At the r²SCAN+rVV10 level, cubic KTlNi<sub>2</sub>Cl<sub>6</sub> (Fm-3m) shows an E<sub>form</sub> of -1.36 eV per atom. At the r²SCAN level, monoclinic CaLu<sub>2</sub>HfO<sub>6</sub> (Pc) (NSP calculation) shows an E<sub>form</sub> of -3.71 eV per atom. According to r²SCAN, CeMn2Ga2C (P4/mmm) has an E<sub>form</sub> of -0.40 eV per atom. According to r²SCAN, cubic Co<sub>3</sub>PdH (Pm-3m) has an E<sub>form</sub> of 0.10 eV per atom. At the PBE level, cubic K<sub>3</sub>GaF<sub>6</sub> (potassium hexafluorogallate) (Fm-3m) shows an E<sub>form</sub> of -2.78 eV per atom. According to r²SCAN+U, monoclinic Ca<sub>2</sub>CoRuO<sub>5</sub> (Cc) has an E<sub>form</sub> of -2.16 eV per atom. According to r²SCAN, tetragonal KFeCoAs<sub>2</sub> (I-4m2) has an E<sub>form</sub> of -0.37 eV per atom. At the HSE06 level, tetragonal MgV<sub>2</sub>H<sub>6</sub> (I4/mmm) shows an E<sub>form</sub> of -0.35 eV per atom. At the r²SCAN level, tetragonal VMnNi<sub>2</sub>Sb<sub>2</sub> (I-42d) shows an E<sub>form</sub> of -0.32 eV per atom. At the r²SCAN+rVV10 level, triclinic KTlSn<sub>2</sub>S<sub>6</sub> (P1) shows an E<sub>form</sub> of -0.59 eV per atom. According to r²SCAN, triclinic BaReO<sub>3</sub>Cl<sub>3</sub> (P1) has an E<sub>form</sub> of -2.00 eV per atom. According to rev-vdW-DF2, monoclinic SCl<sub>8</sub> (Cm) has an E<sub>form</sub> of -0.26 eV per atom.